Computed values

Calculations on Mo on C's site in C in Fd-3m (charge 0, spin 1, about Td symmetry, nucleus: C with 3 C at 1.50 Å and 1 Mo at 1.86 Å, 1.86 Å from the atom with the most spin, mean of 4 alike) with r²SCAN on HSE06 geometries (remark: in a test radical the isotropic part was over 25% off the all-electron value) yield an isotropic ¹³C hyperfine coupling constant of -12.2 MHz and a ¹³C anisotropic hyperfine parameter b (A∥ = a + 2b) of 0.40 MHz.
Calculations on Ti on Si's site next to interstitial O in 4H-SiC in P63mc (4H polytype, charge -1, spin 1/2, on the quasi-cubic site of Si, about Cs symmetry, nucleus: C with 4 Si at 1.86 to 1.90 Å, 4.68 Å from the atom with the most spin, mean of 2 alike) with HSE (remark: this charge is never the stable one; sensitive to the k-mesh) yield an isotropic ¹³C hyperfine coupling constant of 22.6 MHz, a ¹³C anisotropic hyperfine parameter b (A∥ = a + 2b) of 0.90 MHz, a Voronoi spin population of the atom of 0.011 electrons, a site-projected net spin of s character (PAW sphere) of 0.003 electrons and a site-projected net spin of p character (PAW sphere) of 0.004 electrons.